Calculated properties

## α-cristobalite SiO2(101) with 4.9 single silanols per nm², reaction O-GeF3* + H2O → O-GeF2(OH)* + HF (co-reactant's ligand exchange; following O-H* + GeF4 → O-GeF3* + HF; the grafted Ge is bonded to one O of the surface), 1.63 nm² cell
transition-state theory on r2SCAN+rVV10 results
remark: this method missed its lab check on barriers; a higher saddle may lie on the way; the products lie above the transition state
log10 of the rate of crossing the barrier in s⁻¹ (from the gas at 1 Torr, per free site, 300 °C): 4.7
log10 of the rate of crossing the barrier in s⁻¹ (from the gas at 1 Torr, per free site, 400 °C): 4.0
log10 of the rate constant of crossing the barrier in s⁻¹ (from the adsorbed state, 100 °C): 8.3
log10 of the rate constant of crossing the barrier in s⁻¹ (from the adsorbed state, 200 °C): 9.1
log10 of the rate constant of crossing the barrier in s⁻¹ (from the adsorbed state, 300 °C): 9.5
log10 of the rate constant of crossing the barrier in s⁻¹ (from the adsorbed state, 400 °C): 9.8

## dissociation of adsorbed CH3OH into adsorbed CH3O and H on Mo(321) with 2.4 preadsorbed Cp ligands per nm², simulation cell of 1.67 nm² in the surface plane
harmonic transition-state theory on RPBE//rev-vdW-DF2 results
remark: the layer has a lower arrangement that the search missed
log10 of the backward rate constant in s⁻¹ (300 °C, per site at unit coverages): -2.4